Computed values

HSE06 on r²SCAN+rVV10 geometries run on freestanding HfO2 membrane with (110) faces and 6 cation layers, derived from the tetragonal P42/nmc polymorph, hkl in the 3.6 × 3.6 × 5.2 Å cell setting, 2 NH3/26 Å² adsorbed on each face (remark: not checked against measurements) finished: relative energy of the parent bulk polymorph, referenced to bulk monoclinic P21/c = 154.7 meV per cation
one-shot HSE06 on r²SCAN+rVV10 orbitals and geometries run on freestanding ZrO2 membrane with (110) faces and 4 cation layers, derived from the tetragonal P42/nmc polymorph, indexing cell: 3.6 × 3.6 × 5.2 Å, surface substitution: O → 2 F, count on each face: 2 per 26 Å² cell (remark: not checked against measurements) finished: relative energy of the parent bulk polymorph, referenced to bulk monoclinic P21/c = 96.6 meV per cation
LDA on r²SCAN+rVV10 geometries run on freestanding Hf0.5Zr0.5O2 membrane with (110) faces and 4 cation layers, derived from the tetragonal P42/nmc polymorph, indices based on a 3.6 × 3.6 × 5.2 Å unit cell, Hf and Zr ordered on alternate planes, no adsorbates, symmetry fixed (remark: not checked against measurements) finished: relative energy of the parent bulk polymorph, referenced to bulk monoclinic P21/c = 84.7 meV per cation